{"formula": "clean strained-Si (001) surface (2×1, −3.0% in-plane strain)", "case": "reaction SiH4(g) → SiH3* + H* (dissociative adsorption) at the two atoms of one dimer (bare Si and bare Si), 2.22 nm² cell", "xc": "r²SCAN+rVV10", "Si-Si internuclear distance across the new bond in the optimized product structure [Å]": 2.33, "new H-Si bond length in the product [Å]": 1.49}